Computed values

r²SCAN on r²SCAN+rVV10 geometries predicts that a surface O atom (bonded to 5 Al; 2.2 Å below the adsorbate-free surface's top heavy atom; one of 2 alike) beside intact adsorbed MgCp2 on bare alpha-Al2O3 (0001) (surface coverage 0.73 nm⁻²) (remark: partly dissociated, with a bond stretched by over 18%) has a ground-state partial charge on O from Bader analysis of -1.70 e, a q_Bader(O) with the core hole (hole charge included) of -0.99 e and a highest minus lowest initial-state O 1s core-level shift (CLS) among like atoms of 0.07 eV.